{"formula": "ordered Hf0.5Zr0.5O2", "sg": "No. 7", "case": "defect pair of a C dopant on an O site and a La dopant on a Zr site, ordered alloy, lowest-energy configuration for each charge state", "xc": "r²SCAN", "remark": "the supercell may bias an open shell's anisotropy; not checked against measurements", "lowest eigenvalue of the elastic dipole tensor in charge state 0 (positive for lattice expansion) [eV]": 15.2, "median of the three elastic dipole tensor eigenvalues for the defect with charge 0 (positive when the crystal tends to expand) [eV]": 21.5, "highest principal component of the elastic dipole tensor, P_max (charge state 0, positive for expansion of the host) [eV]": 25.9}
{"formula": "monoclinic HfO2", "sg": "P21/c", "case": "Sr on Hf's site next to W on Hf's site, in its lowest form at each charge", "xc": "r²SCAN", "remark": "the supercell may bias an open shell's anisotropy; not checked against measurements", "lowest eigenvalue of the elastic dipole tensor in charge state -1, with the Fermi level at the VBM (positive for lattice expansion) [eV]": 5.9, "elastic dipole P_mid (intermediate eigenvalue, positive for outward expansion of the crystal), charge -1, EF = VBM [eV]": 11.4, "P_max(q = -1, EF = E_VBM), largest eigenvalue of the elastic dipole tensor (positive = expansion) [eV]": 17.0}
{"formula": "β-silicon carbide", "case": "defect pair of an Al dopant on a Si site and a B dopant on a Si site, global-minimum configuration found for each charge state", "xc": "r²SCAN", "remark": "not checked against measurements", "lowest eigenvalue of the elastic dipole tensor in charge state 0 (positive for lattice expansion) [eV]": -6.0, "median of the three elastic dipole tensor eigenvalues for the defect with charge 0 (positive when the crystal tends to expand) [eV]": -0.6, "highest principal component of the elastic dipole tensor, P_max (charge state 0, positive for expansion of the host) [eV]": -0.2}
{"formula": "wurtzite GaN", "sg": "P63mc", "case": "Ca on Ga's site next to Mg on Ga's site, in its lowest form at each charge", "xc": "r²SCAN", "remark": "not checked against measurements", "lowest eigenvalue of the elastic dipole tensor in charge state -1, with the Fermi level at the VBM (positive for lattice expansion) [eV]": 14.2, "elastic dipole P_mid (intermediate eigenvalue, positive for outward expansion of the crystal), charge -1, EF = VBM [eV]": 17.7, "P_max(q = -1, EF = E_VBM), largest eigenvalue of the elastic dipole tensor (positive = expansion) [eV]": 18.0}
{"formula": "diamond-cubic Ge", "sg": "Fd-3m", "case": "Ir on Ge's site, in its lowest form at each charge", "xc": "HSE", "lowest eigenvalue of the elastic dipole tensor in charge state 0 (positive for lattice expansion) [eV]": -4.5, "median of the three elastic dipole tensor eigenvalues for the defect with charge 0 (positive when the crystal tends to expand) [eV]": -3.6, "highest principal component of the elastic dipole tensor, P_max (charge state 0, positive for expansion of the host) [eV]": 3.3}
{"formula": "alpha-alumina", "sg": "No. 167", "case": "defect pair of a Cl dopant on an O site and a Ga dopant on an Al site, global-minimum configuration found for each charge state", "xc": "HSE", "remark": "not checked against measurements", "lowest eigenvalue of the elastic dipole tensor in charge state -1, with the Fermi level at the VBM (positive for lattice expansion) [eV]": 25.5, "elastic dipole P_mid (intermediate eigenvalue, positive for outward expansion of the crystal), charge -1, EF = VBM [eV]": 44.4, "P_max(q = -1, EF = E_VBM), largest eigenvalue of the elastic dipole tensor (positive = expansion) [eV]": 51.2}
{"formula": "low quartz (silica)", "case": "defect pair of a Ge dopant on a Si site and interstitial Li, global-minimum configuration found for each charge state", "xc": "HSE", "remark": "not checked against measurements", "lowest eigenvalue of the elastic dipole tensor in charge state +1, with the Fermi level at the VBM (positive for lattice expansion) [eV]": -0.7, "elastic dipole P_mid (intermediate eigenvalue, positive for outward expansion of the crystal), charge +1, EF = VBM [eV]": 0.9, "P_max(q = +1, EF = E_VBM), largest eigenvalue of the elastic dipole tensor (positive = expansion) [eV]": 2.9}
{"formula": "monoclinic zirconia", "sg": "No. 14", "case": "defect pair of a Cl dopant on an O site and a La dopant on a Zr site, global-minimum configuration found for each charge state", "xc": "HSE", "remark": "not checked against measurements", "lowest eigenvalue of the elastic dipole tensor in charge state 0 (positive for lattice expansion) [eV]": 11.7, "median of the three elastic dipole tensor eigenvalues for the defect with charge 0 (positive when the crystal tends to expand) [eV]": 24.0, "highest principal component of the elastic dipole tensor, P_max (charge state 0, positive for expansion of the host) [eV]": 39.3}